compound & space group & case & functional & remark & defect formation energy [eV] \\
\hline
InVTiC & #186 & neutral indium vacancy (Vac$_\text{In}$), supercell size: 32 atoms, reference: pure elements & SevenNet-0 (machine-learned potential) & - & 1.18 \\
Mg2YBiO6 & R3 & neutral O vacancy (site 2 of 2), 40-atom cell, from the pure elements & optB86b-vdW & doubtful: it includes the strain energy of another functional's geometry & 3.26 \\
V$_{2}$Zr$_{3}$Ge$_{3}$ & #193 & neutral vanadium vacancy (Vac$_\text{V}$), supercell size: 32 atoms, reference: pure elements & PET-OMat-S (machine-learned potential) & - & 2.14 \\
MnPt3Sb8 & R-3 & neutral H interstitial, 24-atom cell, from the pure elements & N12 & not the ground state; doubtful: it includes the strain energy of another functional's geometry & 0.01 \\
MgCaF$_{4}$ & #15 & neutral copper at an interstitial site (Cu$_\text{i}$), supercell size: 24 atoms, reference: pure elements & DFT (PBEsol) & - & 5.11 \\
LaBiTe & Pnma & neutral Bi-on-Te antisite, 24-atom cell, from the pure elements & HSE06 hybrid DFT & doubtful: it includes the strain energy of another functional's geometry & 1.86 \\
In$_{3}$Ca & #194 & neutral calcium vacancy (VCa), Ca-rich case, periodic cell with 24 atoms & r2SCAN meta-GGA & - & 1.90 \\
Zn$_{2}$SSe & #8 & neutral selenium vacancy (VSe) (site 1 of 4), supercell size: 32 atoms, reference: pure elements & rev-vdW-DF2 & doubtful: it includes the strain energy of another functional's geometry & 2.84 \\
IrLi$_{5}$O$_{4}$ & #12 & neutral hydrogen at an interstitial site (H$_\text{i}$), supercell size: 30 atoms, reference: pure elements & r2SCAN meta-GGA & doubtful: it includes the strain energy of another functional's geometry & 0.20 \\
Al$_{11}$PdLa & #2 & neutral oxygen at an interstitial site (O$_\text{i}$), supercell size: 26 atoms, reference: pure elements & DFT-LDA & doubtful: it includes the strain energy of another functional's geometry & -4.65 \\
Hf$_{5}$C$_{3}$Sn$_{2}$ & #12 & neutral tin vacancy (VSn), supercell size: 30 atoms, reference: pure elements & PET-OMAD-S (machine-learned potential) & - & 2.36 \\
Hg$_{2}$Cd$_{2}$PbSe$_{5}$ & #1 & neutral mercury vacancy (VHg) (site 2 of 2), supercell size: 30 atoms, reference: pure elements & DFT-LDA & doubtful: it includes the strain energy of another functional's geometry & 1.95 \\
Pd$_{2}$V$_{3}$ & #139 & neutral palladium vacancy (Vac$_\text{Pd}$), V-rich case, periodic cell with 25 atoms & DFT (PBEsol) & - & 1.59 \\
Sn6GeO8 & P63mc & neutral O vacancy (site 3 of 4), 30-atom cell, from the pure elements & MACE-MPA-0 (machine-learned potential) & - & 3.89 \\
Zn$_{2}$IrY$_{8}$ & #2 & neutral zinc vacancy (VZn), supercell size: 33 atoms, reference: pure elements & BEEF-vdW & doubtful: it includes the strain energy of another functional's geometry & 1.36 \\
Mo$_{7}$Ti & #166 & neutral molybdenum antisite on the titanium site (MoTi), Ti-rich case, periodic cell with 32 atoms & DFT-LDA & doubtful: it includes the strain energy of another functional's geometry & 0.70 \\